First-principles data

orthorhombic Sr<sub>2</sub>Pd<sub>2</sub>Ag (No. 71) | DFT-HSE06 | bulk elastic modulus 52 GPa
monoclinic BaAg<sub>2</sub>TiF<sub>8</sub> (No. 10), -0.75% biaxial strain in the (100) plane | DFT-r2SCAN | static k value 10
monoclinic Ag<sub>2</sub>Sb<sub>2</sub>SeS<sub>5</sub> (No. 8) | DFT-r2SCAN (remark: doubtful: the cell and its end members may not have kept one structure) | ΔE<sub>mix</sub> vs. Cmcm AgSbSe<sub>3</sub> and Cmcm AgSbS<sub>3</sub> 3.747 meV/atom
rhombohedral MgSn<sub>3</sub>S<sub>2</sub>Se<sub>2</sub> (No. 166) | DFT-HSE06 (remark: doubtful: it includes the strain energy of another functional's geometry) | E<sub>form</sub> -0.6 eV atom⁻¹
monoclinic Mg<sub>2</sub>Zn<sub>2</sub>SnGeO<sub>8</sub> (No. 12) | DFT-PBEsol | V/N 11 Å³/atom
monoclinic VSn<sub>2</sub>Se<sub>4</sub>Te<sub>2</sub> (No. 12) | SCAN+rVV10 (remark: not the ground state) | V/N 25 Å³/atom
tetragonal ZnAu<sub>2</sub>Al (No. 123) | rMS-RPBEl | density of states N(E) averaged over approximately E<sub>F</sub> ± 0.2 eV 0.224 states/eV per atom | average Fermi velocity 13.08 10⁵ m/s
orthorhombic Y<sub>5</sub>SbP<sub>4</sub> (No. 71), +6.75% shear strain between [010] and [001] | SevenNet-0 (machine-learned potential) | E<sub>strain</sub> 7.880 meV/atom | shear stress σ<sub>s</sub> 1.554 GPa
Co2CrTe4 (P-42m) | rVV10+SOC (remark: not the ground state) | net magnetic moment μ 0.3 Bohr magnetons per atom
Ti2PtAgAl2 (P-6m2) | DFT-PBEsol | bulk elastic modulus 148 GPa
rhombohedral Pb<sub>3</sub>GeO<sub>6</sub> (No. 148) | DFT-r2SCAN | calculated band gap E<sub>g</sub> 0.7 eV
trigonal RbBaSbCl<sub>6</sub> (No. 149) | DFT (LDA) (remark: doubtful: it relaxed to a cell whose proportions differ from the given one's by over 8%) | lowest zone-centre optic mode frequency (negative when imaginary) -37.83 cm^-1